Simulation summary

DFT-r2SCAN predicts that an H atom (neighbours Ga at 1.54 Å (which has 3 O); nearest O at 2.37 and 2.49 Å) at an O vacancy holding one H (charge -1; as H on metal; the missing O was bonded to 2 Ga and 1 Zn; nearest metals Ga at 1.6 Å, Zn at 1.7 Å, Ga at 2.1 Å, Ga at 3.1 Å and Zn at 3.5 Å) in amorphous InGaZnO4 quenched at 3 K/ps (remark: such values missed their lab check, which had only other elements; a learned potential made the glass; it may ionize in a larger cell; metals trap two of the electrons, and in HSE06 such forms are almost never as stable as charge +1) has a quadrupole coupling C_Q of ²H of 0.077 MHz and a field-gradient asymmetry η of 0.12.